At the r2SCAN meta-GGA level, Co1 Si1 Zn2 [No. 129] shows a net magnetic moment of 0.00 μB/atom.